Relaxed structures from a DFT study of interstitial O near the interface of amorphous Al2O3 on amorphous In3GaZn2O8

They can include metastable forms and reference structures, such as a clean host or a free molecule. Learned potentials proposed many of the starting structures, and made any amorphous part.

A periodic cell (Al52Ga10In30O159Zn20, charge +1, net moment 1 μB), relaxed in r2SCAN:
271
Lattice="11 0 0 0 11 0 0 0 26.1985" pbc="T T T"
O 7.539 9.448 0.249
O 0.376 10.125 0.19
In 8.301 3.495 0.315
In 2.535 3.748 0.589
O 5.577 7.108 0.604
Zn 6.916 0.205 0.828
Zn 3.578 0.366 0.761
Ga 5.739 5.219 1.045
O 9.269 5.173 0.973
In 3.5 7.44 1.085
In 9.404 9.148 1.104
O 5.97 3.169 1.153
O 1.355 7.766 1.177
O 3.857 5.2 1.404
In 0.117 6.059 1.417
Zn 0.044 2.484 1.571
O 9.181 2.252 1.703
O 3.289 9.694 1.713
O 3.302 2.063 1.896
Zn 1.351 9.749 1.937
O 1.044 4.009 2.267
O 9.426 7.5 2.412
O 5.849 0.107 2.453
O 0.859 0.83 2.536
O 8.842 10.56 2.567
Zn 8.466 5.72 2.658
In 5.322 2.126 2.805
O 6.54 5.607 2.754
O 3.983 7.264 3.146
Ga 2.339 1.564 3.432
Zn 4.105 5.183 3.389
Ga 10.33 0.147 3.477
Zn 8.868 2.761 3.511
In 4.319 9.494 3.522
O 0.571 6.536 3.619
O 0.221 9.471 3.593
O 7.163 1.99 3.933
O 9.444 4.533 4.007
Ga 10.18 7.751 4.107
In 7.277 10.713 4.148
O 3.582 0.422 4.244
O 4.699 3.54 4.229
Zn 2.334 7.139 4.236
O 6.159 8.943 4.235
In 0.642 4.456 4.314
In 6.403 6.89 4.534
O 10.037 1.532 4.609
O 1.774 2.594 4.85
O 2.646 5.312 4.815
O 8.527 7.145 5.018
O 2.972 8.743 5.153
Zn 1.19 9.487 5.299
In 6.356 2.892 5.632
O 8.849 10.177 5.566
O 6.852 4.997 5.687
O 10.847 8.124 5.88
Zn 4.334 0.528 6.014
O 6.389 0.532 5.997
In 8.955 5.052 6.039
In 3.202 3.859 6.099
O 0.094 4.829 6.337
O 5.168 6.944 6.254
Zn 1.206 1.548 6.434
In 9.131 1.054 6.463
O 4.567 2.381 6.631
O 8.187 2.985 6.774
In 8.865 8.438 6.82
O 1.34 10.636 6.783
Zn 0.399 6.588 7.035
In 3.886 8.299 7.047
Zn 5.853 5.489 7.302
O 10.689 1.718 7.57
O 2.137 2.842 7.638
O 9.37 6.483 7.643
O 4.319 10.346 7.595
O 1.786 7.806 7.817
O 7.153 8.799 7.966
In 6.424 10.814 8.016
O 4.191 4.715 8.083
Ga 0.917 9.513 8.139
O 8.338 0.595 8.408
In 3.983 2.579 8.691
O 10.165 9.241 8.762
In 7.79 2.812 8.862
In 0.391 3.045 8.924
O 6.854 4.864 8.927
O 5.94 1.744 8.967
Zn 8.671 5.649 9.235
O 4.35 8.064 9.157
O 9.531 3.915 9.64
Zn 2.334 7.584 9.741
In 6.521 8.135 9.823
O 1.765 9.741 9.777
In 3.89 10.15 9.789
O 3.221 1.137 10.015
In 4.864 5.225 10.033
In 9.296 0.134 10.171
O 1.818 3.694 10.275
Ga 10.158 8.12 10.293
O 6.013 10.153 10.258
O 8.51 7.254 10.39
O 10.819 1.493 10.464
O 0.549 6.97 10.495
Zn 1.444 0.491 10.656
O 4.621 3.296 10.76
O 8.01 1.785 10.878
Zn 6.021 1.839 10.973
O 3.228 6.342 10.968
O 6.02 6.546 11.166
Ga 2.961 2.75 11.529
In 1.433 5.327 11.548
O 9.907 9.55 11.532
In 9.466 3.029 11.745
O 3.639 9.44 11.908
Zn 7.891 6.417 12.122
O 2.071 1.311 12.337
Zn 5.505 10.296 12.322
In 4.458 7.415 12.353
O 10.89 4.342 12.524
O 8.074 4.532 12.498
O 5.371 1.139 12.626
O 2.771 4.171 12.715
O 6.13 8.597 12.813
O 10 1.544 13.339
Ga 9.934 8.913 13.307
O 8.632 7.605 13.496
Ga 0.821 1.381 13.649
In 2.437 9.409 13.613
O 0.605 8.197 13.716
O 5.81 4.409 13.771
O 3.304 7.483 14.02
O 5.03 3.399 14.129
Al 7.762 4.232 14.207
Ga 5.998 1.567 14.285
Al 0.075 4.227 14.254
O 7.597 2.485 14.538
Zn 3.251 4.487 14.459
In 7.118 8.667 14.603
O 1.245 10.846 14.55
O 0.948 2.806 14.788
O 1.227 5.432 14.78
O 9.407 9.927 14.807
O 6.485 10.713 14.772
O 9.478 4.557 14.947
Al 0.791 7.104 15.11
In 9.101 1.106 15.242
O 7.269 5.624 15.34
O 3.114 9.427 15.67
O 3.967 5.774 15.864
O 10.178 7.26 15.886
Al 3.64 7.663 15.88
O 5.607 7.677 15.902
O 5.23 1.552 16.048
Al 8.945 5.969 15.959
O 2.904 3.55 16.333
Al 5.71 5.846 16.337
Al 9.733 8.979 16.326
Al 1.823 10.491 16.264
O 1.922 7.112 16.437
Al 6.186 0.107 16.486
Al 1.179 2.623 16.597
Al 2.168 5.269 16.642
O 8.032 8.491 16.609
O 10.332 2.069 16.722
O 7.899 0.388 16.893
O 2.026 1.111 16.876
O 0.271 9.711 16.941
Al 4.459 2.886 16.974
O 0.528 4.294 17.14
O 5.694 4.178 17.152
O 5.485 9.814 17.409
Al 9.745 3.57 17.499
O 8.854 5.142 17.511
Al 6.49 8.236 17.493
O 7.995 2.889 17.888
O 6.592 6.389 17.938
O 3.926 7.75 17.89
Al 7.214 4.473 18.088
O 2.577 10.228 18.209
Al 7.917 1.246 18.432
O 2.476 5.317 18.403
Al 4.083 9.401 18.382
O 4.138 2.057 18.48
Al 2.498 1.104 18.727
Al 0.814 9.608 18.684
O 1.375 2.557 18.781
Al 2.692 6.969 18.897
Al 1.082 4.379 19.096
O 6.422 0.598 19.154
O 1.31 8 19.198
O 6.799 8.534 19.245
O 10.139 3.481 19.284
O 10.129 9.093 19.287
O 9.311 0.89 19.448
O -0.001 5.742 19.513
O 0.781 0.204 19.571
Al 10.864 1.848 19.587
Al 7.186 6.807 19.69
O 7.458 4.764 19.859
Al 10.643 7.44 19.943
Al 5.023 1.545 19.961
Al 9.392 5.05 20.035
O 8.891 6.822 20.061
O 4.512 9.373 20.159
Al 6.356 9.975 20.316
Al 9.46 10.338 20.301
O 3.326 0.861 20.41
O 3.422 6.783 20.504
O 5.881 2.843 20.934
O 1.847 4.287 20.864
O 5.906 6.403 20.87
O 7.947 10.198 21.095
O 0.434 1.903 21.302
Al 6.086 4.653 21.3
Al 4.794 7.766 21.284
O 5.544 0.369 21.402
Al 0.936 0.188 21.494
Al 3.764 10.467 21.513
Al 2.933 5.497 21.592
O 2.051 9.819 21.564
O 9.745 4.683 21.74
O 0.113 7.436 21.66
O 10.396 10.399 21.768
O 6.145 8.777 21.964
Al 1.392 3.096 22.087
O 4.344 4.573 22.177
Al 6.425 1.702 22.26
Al 1.684 8.151 22.398
Al 0.13 5.765 22.567
O 3.616 8.277 22.578
O 8.118 2.152 22.675
Al 7.55 9.502 22.67
O 7.141 4.783 22.809
O 1.912 6.314 22.765
Al 8.7 3.881 22.912
O 2.782 2.396 22.974
O 0.687 4.071 23.307
O 3.953 10.894 23.327
O 1.001 0.421 23.455
Al 4.13 3.412 23.505
O 8.981 8.853 23.489
Al 10.449 9.971 23.463
O 7.026 10.989 23.632
O 5.569 2.374 23.676
Al 2.636 0.878 23.895
O 0.746 8.795 23.88
O 10.115 5.938 24.005
O 5.004 6.396 24.061
Al 8.361 1.243 24.23
Al 6.548 5.711 24.227
Al 4.123 7.855 24.201
Al 5.377 10.739 24.379
O 9.278 3.467 24.55
Al 9.289 7.364 24.488
O 9.795 0.285 24.574
O 7.572 7.054 24.834
O 5.371 9.035 24.816
Al 10.969 4.088 24.903
O 3.999 3.392 25.281
O 2.808 8.029 25.345
Al 0.484 0.703 25.353
O 2.311 0.758 25.578
Al 5.665 2.576 25.596
O 6.571 4.549 25.563
Al 1.018 8.438 25.645
O 7.432 1.743 25.653
O 5.162 0.738 25.832
O 0.366 2.453 25.806
Al 6.55 8.158 25.819
O 10.248 7.839 25.877
O 1.047 5.033 25.968

A periodic cell (Al52Ga10In30O159Zn20, charge +1, net moment 1 μB), relaxed in r2SCAN:
271
Lattice="11 0 0 0 11 0 0 0 26.1985" pbc="T T T"
O 0.373 10.126 0.191
In 8.306 3.494 0.308
O 7.536 9.445 0.252
In 2.532 3.75 0.588
O 5.579 7.104 0.609
Zn 6.909 0.203 0.827
Zn 3.573 0.369 0.762
Ga 5.738 5.215 1.047
O 9.266 5.175 0.975
In 3.502 7.439 1.09
In 9.403 9.151 1.105
O 5.963 3.168 1.154
O 1.356 7.768 1.183
O 3.855 5.2 1.408
In 0.114 6.062 1.417
Zn 0.042 2.488 1.568
O 9.179 2.254 1.703
O 3.287 9.697 1.715
O 3.299 2.065 1.897
Zn 1.348 9.751 1.938
O 1.041 4.012 2.269
O 9.423 7.503 2.414
O 5.847 0.107 2.456
O 0.856 0.833 2.536
O 8.84 10.562 2.568
Zn 8.462 5.723 2.657
In 5.319 2.127 2.807
O 6.536 5.605 2.759
O 3.987 7.267 3.152
Ga 2.335 1.568 3.432
Zn 4.105 5.183 3.392
Ga 10.328 0.152 3.478
Zn 8.865 2.767 3.51
In 4.318 9.499 3.524
O 0.569 6.54 3.621
O 0.219 9.476 3.597
O 7.16 1.995 3.933
O 9.44 4.538 4.008
Ga 10.18 7.755 4.107
In 7.275 10.72 4.148
O 3.58 0.427 4.247
O 4.693 3.538 4.235
Zn 2.333 7.142 4.235
O 6.156 8.95 4.245
In 0.639 4.46 4.314
In 6.399 6.896 4.535
O 10.034 1.538 4.608
O 2.646 5.316 4.818
O 1.77 2.596 4.852
O 8.524 7.152 5.019
O 2.97 8.745 5.154
Zn 1.189 9.493 5.303
In 6.354 2.895 5.636
O 8.848 10.185 5.566
O 6.847 5.001 5.688
O 10.845 8.13 5.882
Zn 4.33 0.541 6.016
O 6.391 0.55 6
In 8.951 5.058 6.039
In 3.199 3.857 6.096
O 0.089 4.837 6.337
O 5.179 6.955 6.269
Zn 1.206 1.549 6.436
In 9.127 1.061 6.462
O 4.565 2.389 6.647
O 8.188 2.992 6.774
In 8.866 8.446 6.816
O 1.349 10.638 6.791
Zn 0.397 6.593 7.036
In 3.884 8.303 7.048
Zn 5.853 5.487 7.306
O 10.688 1.716 7.57
O 2.129 2.852 7.638
O 9.364 6.492 7.645
O 4.324 10.35 7.587
O 1.787 7.808 7.821
O 7.16 8.835 7.96
In 6.418 10.849 8.022
O 4.187 4.729 8.096
Ga 0.921 9.517 8.148
O 8.339 0.61 8.418
In 3.967 2.601 8.709
O 10.168 9.25 8.772
In 7.8 2.819 8.866
In 0.386 3.037 8.931
O 6.86 4.863 8.929
O 5.937 1.777 8.979
Zn 8.675 5.653 9.24
O 4.341 8.077 9.169
O 9.534 3.917 9.652
Zn 2.352 7.571 9.742
In 6.557 8.172 9.809
O 1.766 9.744 9.787
In 3.885 10.158 9.771
O 3.236 1.136 10.014
In 4.878 5.241 10.034
In 9.305 0.135 10.179
O 1.835 3.675 10.274
Ga 10.173 8.123 10.299
O 5.999 10.177 10.261
O 8.531 7.255 10.399
O 10.824 1.494 10.464
O 0.567 6.97 10.489
Zn 1.457 0.506 10.658
O 4.609 3.325 10.791
O 8.007 1.78 10.891
Zn 6.025 1.896 10.983
O 3.238 6.332 11.004
O 6.049 6.592 11.108
In 1.407 5.303 11.518
O 9.928 9.547 11.543
Ga 2.97 2.769 11.583
In 9.45 3.023 11.774
O 3.629 9.46 11.932
Zn 7.883 6.396 12.129
O 2.084 1.309 12.339
In 4.516 7.484 12.291
Zn 5.484 10.36 12.316
O 10.86 4.358 12.527
O 8.04 4.514 12.515
O 5.331 1.218 12.642
O 2.659 4.131 12.796
O 6.155 8.667 12.787
O 10.011 1.507 13.323
Ga 9.928 8.908 13.316
O 5.311 5.196 13.472
O 8.624 7.601 13.496
In 2.404 9.352 13.605
Ga 0.838 1.377 13.653
O 0.594 8.166 13.755
O 5.797 4.047 13.921
O 3.352 7.371 13.994
Zn 3.308 5.252 14.124
Al 7.74 4.216 14.227
Ga 6.049 1.525 14.267
Al 0.097 4.221 14.253
O 7.627 2.447 14.532
O 1.242 10.822 14.535
In 7.112 8.661 14.601
O 0.893 2.777 14.814
O 1.226 5.452 14.782
O 9.401 9.921 14.813
O 6.444 10.697 14.768
O 9.484 4.537 14.954
Al 0.746 7.097 15.178
In 9.152 1.105 15.256
O 7.277 5.61 15.363
O 3.099 9.388 15.629
O 3.969 5.784 15.93
O 10.14 7.253 15.929
Al 3.648 7.665 15.939
O 5.604 7.68 15.906
O 5.24 1.61 15.975
Al 8.945 5.928 15.978
Al 1.816 10.471 16.248
Al 9.708 8.983 16.343
O 2.875 3.521 16.406
Al 5.728 5.842 16.357
Al 6.163 0.131 16.478
O 1.929 7.096 16.451
Al 1.209 2.623 16.607
Al 2.215 5.21 16.628
O 8.005 8.534 16.615
O 10.337 2.036 16.77
O 7.878 0.4 16.876
O 2.017 1.082 16.868
O 0.266 9.692 16.932
Al 4.437 2.902 16.951
O 0.512 4.287 17.146
O 5.692 4.178 17.171
O 5.46 9.836 17.403
Al 9.755 3.556 17.512
O 8.853 5.126 17.538
Al 6.478 8.253 17.496
O 7.996 2.877 17.9
O 6.595 6.401 17.942
O 3.928 7.762 17.9
Al 7.213 4.454 18.103
O 2.572 10.208 18.194
Al 7.924 1.231 18.428
O 4.168 2.003 18.44
O 2.473 5.314 18.405
Al 4.084 9.41 18.409
Al 2.506 1.093 18.706
Al 0.809 9.601 18.677
O 1.383 2.545 18.781
Al 2.68 6.964 18.89
Al 1.078 4.374 19.086
O 6.437 0.582 19.166
O 1.304 7.997 19.199
O 6.788 8.543 19.248
O 10.144 3.472 19.297
O 10.12 9.087 19.277
O 9.314 0.876 19.448
O 10.996 5.737 19.519
O 0.784 0.19 19.569
Al 10.87 1.836 19.578
Al 7.181 6.811 19.689
Al 5.03 1.536 19.946
O 7.453 4.76 19.868
Al 10.639 7.436 19.942
Al 9.39 5.046 20.035
O 8.886 6.821 20.061
O 4.512 9.374 20.174
Al 6.36 9.975 20.33
Al 9.46 10.327 20.303
O 3.333 0.857 20.394
O 3.417 6.786 20.499
O 5.873 2.843 20.924
O 1.844 4.281 20.86
O 5.902 6.405 20.87
O 7.951 10.188 21.108
O 0.437 1.892 21.298
Al 6.081 4.654 21.297
Al 4.789 7.764 21.289
O 5.545 0.37 21.408
Al 0.936 0.18 21.489
Al 3.766 10.477 21.515
Al 2.928 5.494 21.581
O 2.059 9.82 21.57
O 9.736 4.687 21.744
O 0.111 7.437 21.66
O 10.4 10.385 21.767
O 6.143 8.773 21.972
Al 1.39 3.09 22.081
O 4.34 4.573 22.174
Al 6.415 1.713 22.255
Al 1.685 8.146 22.4
Al 0.129 5.763 22.562
O 3.613 8.265 22.586
O 8.11 2.143 22.68
Al 7.551 9.49 22.68
O 7.134 4.776 22.808
O 1.91 6.309 22.758
Al 8.693 3.872 22.91
O 2.78 2.391 22.971
O 0.685 4.066 23.301
O 3.951 10.892 23.331
O 0.995 0.415 23.459
Al 4.123 3.413 23.504
O 8.986 8.847 23.495
Al 10.454 9.969 23.465
O 7.024 10.972 23.645
O 5.564 2.376 23.675
Al 2.631 0.875 23.896
O 0.748 8.79 23.884
O 10.134 5.939 24.014
O 5.003 6.387 24.071
Al 8.345 1.22 24.229
Al 6.549 5.705 24.229
Al 4.121 7.845 24.207
Al 5.373 10.731 24.383
O 9.274 3.484 24.549
Al 9.294 7.36 24.493
O 9.79 0.281 24.575
O 7.575 7.048 24.834
O 5.366 9.027 24.822
Al 10.965 4.104 24.896
O 3.995 3.393 25.281
Al 0.478 0.707 25.353
O 2.807 8.022 25.351
O 2.305 0.762 25.58
Al 5.663 2.578 25.596
O 6.571 4.544 25.565
Al 1.018 8.436 25.649
O 7.429 1.742 25.653
O 5.16 0.736 25.832
O 0.358 2.458 25.804
Al 6.551 8.151 25.821
O 10.249 7.836 25.885
O 1.048 5.036 25.969

A periodic cell (Al52Ga10In30O159Zn20, charge +1, net moment 1 μB), relaxed in r2SCAN:
271
Lattice="11 0 0 0 11 0 0 0 26.1985" pbc="T T T"
O 0.365 10.132 0.203
In 8.289 3.507 0.314
O 7.528 9.452 0.264
In 2.527 3.753 0.592
O 5.558 7.12 0.594
Zn 6.884 0.202 0.834
Zn 3.565 0.373 0.775
Ga 5.728 5.232 1.031
O 9.271 5.183 0.963
O 5.963 3.182 1.149
In 3.492 7.459 1.098
In 9.394 9.151 1.114
O 1.349 7.78 1.184
O 3.849 5.207 1.411
In 0.114 6.077 1.419
Zn 0.024 2.504 1.583
O 9.16 2.271 1.716
O 3.277 9.703 1.735
O 3.291 2.065 1.922
Zn 1.338 9.757 1.952
O 1.035 4.028 2.269
O 9.431 7.51 2.432
O 5.822 0.127 2.467
O 0.839 0.851 2.54
Zn 8.472 5.724 2.649
O 8.836 10.559 2.586
O 6.543 5.617 2.726
In 5.325 2.146 2.801
O 3.966 7.277 3.163
Zn 4.091 5.182 3.393
Ga 10.322 0.164 3.484
Ga 2.318 1.567 3.456
Zn 8.842 2.774 3.525
O 0.573 6.566 3.639
O 0.226 9.495 3.629
In 4.295 9.495 3.556
O 7.152 1.982 3.966
O 9.434 4.545 4.003
Ga 10.186 7.774 4.137
O 4.676 3.529 4.238
O 6.165 8.938 4.18
In 7.259 10.718 4.162
O 3.478 0.371 4.3
In 0.631 4.478 4.306
Zn 2.332 7.152 4.277
In 6.418 6.903 4.495
O 10.027 1.547 4.616
O 2.649 5.316 4.815
O 1.748 2.604 4.874
O 8.535 7.176 5.043
O 2.977 8.728 5.235
Zn 1.212 9.529 5.329
In 6.301 2.88 5.647
O 6.852 4.997 5.595
O 8.8 10.206 5.618
O 10.855 8.167 5.925
O 6.263 0.478 5.98
In 8.946 5.049 6.044
Zn 4.239 0.493 6.071
In 3.156 3.857 6.11
O 0.09 4.863 6.31
O 5.225 7 6.256
In 9.133 1.107 6.473
Zn 1.153 1.609 6.49
O 4.506 2.36 6.649
O 8.112 3.001 6.786
O 1.311 10.681 6.833
In 8.85 8.447 6.856
Zn 0.386 6.602 7.045
In 3.905 8.262 7.131
Zn 5.92 5.515 7.223
O 10.639 1.868 7.592
O 2.106 2.87 7.709
O 9.381 6.483 7.656
O 4.273 10.307 7.7
O 1.812 7.779 7.894
O 4.173 4.736 8.001
In 6.41 10.795 7.987
O 7.232 8.824 8.135
Ga 0.966 9.498 8.157
O 8.3 0.622 8.363
In 3.958 2.64 8.707
O 6.832 4.942 8.834
O 10.229 9.227 8.816
In 7.721 2.836 8.901
O 5.887 1.788 9.001
In 0.396 3.048 9.089
Zn 8.653 5.632 9.232
O 4.477 7.931 9.241
O 9.443 3.865 9.697
In 4.78 5.66 9.777
O 1.858 9.714 9.8
Zn 2.2 7.559 9.863
In 3.946 10.141 9.905
In 9.391 0.07 10.034
In 6.665 8.282 10.097
O 3.354 1.235 10.18
O 6.025 10.313 10.208
O 10.908 1.393 10.403
O 1.957 3.683 10.371
O 8.539 7.209 10.434
Ga 10.18 8.066 10.351
O 0.512 6.871 10.611
Zn 1.484 0.408 10.714
O 4.679 3.686 10.809
O 8.068 1.562 10.86
Zn 6.143 1.249 10.966
O 5.949 3.399 11.117
O 3.173 6.383 11.073
O 6.045 6.52 11.192
O 9.905 9.539 11.505
Ga 2.963 2.592 11.623
In 9.286 2.887 11.849
In 1.492 5.254 11.839
O 3.69 9.513 12.007
Zn 7.923 6.303 12.13
In 4.521 7.467 12.344
O 2.054 1.156 12.402
O 10.918 3.939 12.396
O 8.03 4.474 12.6
O 6.257 8.664 12.607
O 5.197 1.233 12.689
O 2.941 3.965 12.842
Zn 5.375 10.35 12.928
O 9.989 1.384 13.339
Ga 9.913 8.958 13.279
O 8.679 7.564 13.447
Ga 0.791 1.371 13.681
O 0.606 8.326 13.694
In 2.412 9.443 13.659
O 0.954 5.61 14
O 3.398 7.516 14.009
Al 10.976 4.176 14.133
Ga 5.85 2.058 14.189
O 5.679 3.903 14.21
Al 7.54 4.177 14.27
Zn 3.83 4.439 14.394
O 7.664 2.374 14.463
In 7.143 8.505 14.559
O 1.242 10.875 14.633
O 6.303 10.427 14.69
O 0.936 2.844 14.759
O 9.382 9.889 14.81
Al 0.743 7.044 14.92
O 9.453 4.465 14.986
In 9.104 1.053 15.241
O 7.282 5.672 15.331
O 3.059 9.367 15.715
O 10.194 7.214 15.819
O 5.212 1.563 15.916
O 4.039 5.748 15.897
Al 8.973 5.918 15.933
Al 3.633 7.617 15.861
O 5.62 7.663 15.915
O 1.905 6.868 16.206
Al 6.104 0.055 16.303
O 2.991 3.511 16.291
Al 9.759 8.918 16.295
Al 1.807 10.48 16.311
Al 5.769 5.83 16.372
Al 1.209 2.618 16.531
O 8.072 8.447 16.613
O 10.368 2.037 16.711
Al 2.354 5.179 16.696
O 7.789 0.375 16.802
O 2.041 1.113 16.891
Al 4.519 2.852 16.965
O 0.26 9.675 16.963
O 0.622 4.298 17.056
O 5.727 4.158 17.21
Al 9.763 3.552 17.433
O 5.472 9.826 17.396
O 8.872 5.127 17.51
Al 6.529 8.262 17.478
O 8.022 2.855 17.848
O 3.839 7.734 17.855
O 6.608 6.394 17.953
Al 7.252 4.434 18.112
O 2.565 10.222 18.22
Al 7.89 1.199 18.364
O 2.527 5.295 18.448
Al 4.072 9.383 18.359
O 4.181 2.006 18.454
Al 2.512 1.106 18.724
Al 0.805 9.596 18.702
O 1.403 2.562 18.804
Al 2.696 6.951 18.952
Al 1.093 4.365 19.097
O 6.443 0.581 19.189
O 10.166 3.482 19.228
O 1.306 7.976 19.18
O 6.811 8.544 19.238
O 10.136 9.081 19.322
O 9.304 0.866 19.384
O 0.013 5.733 19.497
O 0.773 0.201 19.57
Al 10.862 1.839 19.551
Al 7.193 6.813 19.681
O 7.481 4.729 19.871
Al 10.643 7.426 19.943
Al 5.036 1.523 19.962
Al 9.407 5.032 20.017
O 8.897 6.803 20.056
O 4.511 9.354 20.148
Al 6.358 9.979 20.307
Al 9.451 10.345 20.297
O 3.33 0.856 20.406
O 3.426 6.78 20.543
O 5.874 2.831 20.941
O 1.836 4.301 20.888
O 5.913 6.393 20.858
O 7.944 10.204 21.102
O 0.413 1.908 21.287
Al 6.095 4.642 21.296
Al 4.808 7.761 21.299
O 5.533 0.351 21.415
Al 0.924 0.194 21.483
Al 3.757 10.453 21.511
Al 2.934 5.492 21.628
O 2.036 9.82 21.561
O 9.76 4.667 21.727
O 0.127 7.421 21.656
O 10.382 10.414 21.77
O 6.155 8.765 21.969
Al 1.372 3.092 22.087
O 4.35 4.566 22.191
Al 6.424 1.688 22.263
Al 1.681 8.155 22.408
Al 0.136 5.76 22.571
O 3.616 8.303 22.579
O 8.114 2.155 22.678
Al 7.55 9.508 22.673
O 7.146 4.786 22.807
O 1.918 6.321 22.796
Al 8.704 3.882 22.905
O 2.766 2.391 22.974
O 0.683 4.068 23.319
O 3.938 10.895 23.333
O 0.984 0.424 23.459
Al 4.122 3.394 23.504
O 8.982 8.864 23.496
Al 10.448 9.991 23.465
O 7.021 10.997 23.635
O 5.56 2.358 23.681
Al 2.62 0.874 23.897
O 0.737 8.802 23.884
O 10.104 5.94 23.997
O 5.009 6.423 24.039
Al 8.357 1.255 24.237
Al 6.546 5.722 24.216
Al 4.119 7.874 24.204
Al 5.367 10.754 24.378
Al 9.288 7.372 24.488
O 9.787 0.294 24.588
O 9.273 3.467 24.551
O 7.57 7.062 24.837
O 5.368 9.051 24.819
Al 10.961 4.094 24.912
O 3.991 3.391 25.283
Al 0.473 0.712 25.367
O 2.804 8.044 25.352
O 2.3 0.761 25.584
Al 5.658 2.577 25.597
O 6.559 4.562 25.555
O 7.421 1.751 25.658
Al 1.011 8.448 25.651
O 5.152 0.741 25.842
O 0.359 2.462 25.822
Al 6.543 8.166 25.816
O 10.244 7.841 25.884
O 1.042 5.043 25.972
